Crystal, Symmetry, System, Theory, Remark, Result
monoclinic ZrO2, P21/c, "interstitial N, net spin 1 μB at charge 0 and 0 μB at charge -1, in a metastable form at charge 0", HISS, one charge is never the lowest (negative U); the host also self-traps holes; such values missed their lab check, "vertical photoluminescence energy for hole capture at charge -1 1.42 eV; vertical optical ionization energy, hole to the valence band, initial charge state 0 4.74 eV"
hexagonal Ti2AlC, No. 194, "MAX-phase structure, in tension along [2-1-10], other stresses relaxed", DFT-PBEsol, -, σ_true at 1% tensile strain 2.88 GPa; σ_true at 2.5% tensile strain 6.91 GPa; σ_true at 5% tensile strain 13.0 GPa; σ_true at 7.5% tensile strain 18.2 GPa; σ_true at 10% tensile strain 22.7 GPa; σ_true at 12.5% tensile strain 26.4 GPa
transition state for conversion of TiI4 and CH3SH into Ti(CH3S)I3 and HI by homogeneous vapor-phase protonolysis, -, singlet path, ωB97X-D3(BJ), -, imaginary-mode wavenumber (magnitude) 318 1/cm; Σq_Hirshfeld (atoms of reactant 1) -0.08 e
monoclinic hafnium(IV) oxide, -, "Sr_Hf-Li_i associate, charge 0, spin 1/2, about C1 symmetry, nucleus: O with 1 Li at 2.01 Å, 2 Hf at 2.02 to 2.10 Å, 1 O at 2.11 Å and 1 Sr at 2.46 Å, 2.11 Å from the atom with the most spin", DFT-HSE06, this charge is never the stable one, l = 1 component of the spin population in the atom's PAW sphere 0.370 electrons
cubic cobalt disilicide (CoSi2), No. 225, "randomly distributed substitutional Ag on Co sites, 2.9 per 100 lattice sites, or 9% of the Co sites", LDA on PBEsol geometries, -, N(EF) 0.28 states/(eV atom)
the reaction ZrCl2* → ZrCl* + Cl* on Al-terminated D023-ZrAl3(110), -, -, r²SCAN+rVV10//rev-vdW-DF2, the same calculation in rev-vdW-DF2 missed its lab check, "intrinsic activation energy of the surface step, from the adsorbed reactant 0.77 eV"
hexagonal molybdenum monophosphide (MoP), No. 187, Ca_Mo defect, DFT-r2SCAN, -, Bader charge on Ca 1.21 e; local magnetic moment on Ca 0 Bohr magnetons; relaxation volume 11.6 Å3; nearest Ca–P separation 2.60 Å; nearest Ca–Mo separation 3.19 Å
near-interface carbon interstitial in Al2O3/4H-SiC(0001), -, "1.1 Å into the amorphous Al2O3 from interface 1, the Si face, (0001), of 4H-SiC against Al2O3, bonded to 1 Al + 2 O at charge +2, bonded to 3 Al + 1 O at charge -2", TASK, one site in one model; includes a wider rearrangement of the stack; the same calculation in HSE06 missed its lab check, effective correlation energy U for defect charge q = +1 1.44 eV
RuAl, Pm-3m, "randomly placed Ru atoms on Al sites, 6.1 per 100 lattice sites, or 12% of the Al sites, begun with parallel moments, atoms at rest, averaged over directions", LDA + Kubo-Greenwood on PBEsol geometries, -, spin-up residual resistivity (spin parallel to the initial moments) 100 μΩ·cm; ρ0↓ (↓ = spin antiparallel to the starting moments) 95 μΩ·cm
one Ni atom filling a monovacancy 0.3 Å beneath the Ru(10-11) surface, -, -, rev-vdW-DF2, -, Ni height above the topmost atoms of the clean surface -0.36 Å; off-centre displacement of the nickel atom 0.07 Å; distance between Ni and the closest Ru atom 2.59 Å; Bader charge on Ni -0.03 e; greatest distance moved by a host atom 0.05 Å
Zn2SnO4 (P4122) with In on 3.12% of the Zn sites (7.7×10²⁰ cm⁻³), -, "periodic array of neutral dopants, site beside 6 O, at the undoped r2SCAN lattice, site symmetry 2, no spin-orbit coupling", DFT-r2SCAN, "the same calculation in HSE06 missed its lab check; another form is close in energy, and other methods may prefer it", "m_opt,∥c (undoped host, RBA, matched electron concentration) 0.403 m₀; in-plane (⊥ c) electron optical mass for the rigid-band host at equal carrier concentration 0.397 m₀"
zircon-type ZrSiO4, -, "F_O-V_Si associate, charge 0, spin 1/2, about Cs symmetry, nucleus: F with 2 Zr at 2.04 to 2.24 Å, part of the defect, 2.65 Å from the atom with the most spin", DFT-HSE06, -, ∫(ρ↑ − ρ↓) dV over the atom's Voronoi cell 0.000 electrons
O_i in a-In-Ga-Zn-O (In:Ga:Zn = 2:1:1), -, "at a site where it rests at charge 0 as a peroxide ion, with O bonded to In at 2.25 Å, In at 2.34 Å, and O bonded to In at 2.23 Å, In at 2.29 Å, In at 2.30 Å", DFT-HSE06, "a learned potential made the glass; not checked against measurements, and a related check on crystals missed; a single hole may be bound too weakly; one site in one model; includes a lasting rearrangement of the glass", effective U parameter (correlation energy) -1.04 eV
diamond cubic elemental silicon, -, "Au_Si-Ge_Si associate, charge 0, spin 3/2, about C3v symmetry, nucleus: Si with 4 Si at 2.34 to 2.36 Å, 3.87 Å from the atom with the most spin, mean of 6 alike", DD-PBE0 on HSE06 geometries, the ground state is unsure, ∫(ρ↑ − ρ↓) dV over the atom's Voronoi cell 0.040 electrons
wurtzite gallium mononitride, No. 186, "Fe_Ga-In_Ga associate, charge 0, spin 5/2, about Cs symmetry", DD-PBE0 on HSE06 geometries, -, total spin population on the Fe atoms 4.06 electrons; total spin population on the Ga atoms 0.11 electrons; total spin population on the In atoms 0.01 electrons; total spin population on the N atoms 0.82 electrons
amorphous Ga-Zn oxide (Ga:Zn = 1:5), -, "Zn atom (bonded to 4 O; 3.73 Å from the defect) at an O vacancy (charge 0; the missing O was bonded to 4 Zn; nearest metals Zn at 1.6 Å, Zn at 1.7 Å, Zn at 1.7 Å, Zn at 2.0 Å and Zn at 3.1 Å)", LAK on r²SCAN geometries, such values missed their lab check; a learned potential made the glass, ⁶⁷Zn C_Q 14.1 MHz
amorphous indium gallium zinc oxide with an atomic ratio of In:Ga:Zn = 1:4:1, -, "Ga atom (bonded to 4 O; 3.74 Å from the defect) at an O vacancy holding one H (charge -1; as H on metal; the missing O was bonded to 3 Ga and 1 Zn; nearest metals Ga at 1.5 Å, Ga at 1.8 Å, Zn at 2.2 Å, Ga at 2.4 Å and Zn at 3.4 Å)", HSE06 on r²SCAN geometries, "such values missed their lab check; a learned potential made the glass; it may ionize in a larger cell; metals trap two of the electrons, and in HSE06 such forms are almost never as stable as charge +1", gallium-71 quadrupolar coupling C_Q -13.8 MHz
zinc blende gallium monophosphide, No. 216, "Si_Ga-V_Ga associate, charge 0, spin 1, about Cs symmetry", r²SCAN on HSE06 geometries, such values missed their lab check; not corrected for spin contamination, spin-spin contribution to the zero-field splitting D -894 MHz; absolute value of the rhombic ZFS parameter E (spin-spin part) 179 MHz
OsAl, Pm-3m, "Ar trapped at a vacancy of Al, Ar next to 7 Al and 4 Os, one Os atom moved from its own site to a site of Al", DFT-r2SCAN, "not checked against measurements; the small cell strains the interstitial, raising its energy; the lone vacancy reconstructs, with one Os atom moved from its own site to a site of Al", binding energy of interstitial argon to the vacancy excluding ZPE (positive for attraction) 6.30 eV; interstitial Ar–vacancy binding energy including zero-point energy (positive = attractive) 6.31 eV
OH-terminated amorphous InGaZnO4 (6.9 OH nm⁻²), -, "N atom (bonded to 2 C and In, and to Ga of the surface; one of 2 alike) of intact adsorbed In(NMe2)3, coverage 0.86 per nm²", PBEsol ΔSCF on r²SCAN+rVV10 geometries, "not checked against measurements; one small patch, and a learned potential made the glass; the surface is metastable, as it has a lower form", core-level N 1s binding-energy shift (relative to N bonded to 2 C and In in gaseous In(NMe2)3) 0.58 eV
Co, Fm-3m, "C-O pair (interstitial C and interstitial O), 108-site supercell", DFT-r2SCAN, -, pair separation r(C–O) for the most stable structure identified 2.58 Å
RuAl(110)/O-terminated α-quartz SiO2(0001) coincidence interface with Cu substituted on Ru sites, -, "one solute atom per 1.26 nm², matched at 10:6 surface cells, rotated by 0°, SiO2 strained by 1.1% and -1%", DFT-PBEsol, "not checked against measurements; an idealized interface, with no sites tried inside the SiO2; the partner has distorted; the interface was relaxed in a higher electronic state", min E_seg vs. substitutional solute in bulk RuAl (E_seg < 0: segregation favored) -1.15 eV
"amorphous H12Si108 (a-Si:H, 10 at.% H)", -, "reaction Si-H + CH3OH → Si-OCH3 + H2 of one molecule with one Si-H bond, at one 1.49 Å bond picked as typical, with the attacked Si bonded to 1 H and 3 Si, and the leaving H to 1 Si", rev-vdW-DF2 on r²SCAN+rVV10 geometries, "barely checked against measurements; a learned potential made the glass; probably about 0.2 eV too low, to judge by coupled cluster on molecules", ΔE‡ relative to the molecule's lowest minimum beside the bond 2.09 eV
fluorinated anatase TiO2(101) slab with F densities of 5.2 nm⁻² (terminal) and 5.2 nm⁻² (bridging), -, "O atom (bonded to C, and to Ti of the surface) of intact adsorbed acetic acid, coverage 0.86 per nm²", HSE06 ΔSCF on r²SCAN+rVV10 geometries, not checked against measurements, O 1s binding energy shift relative to O bonded to C in gas-phase AcOH 0.98 eV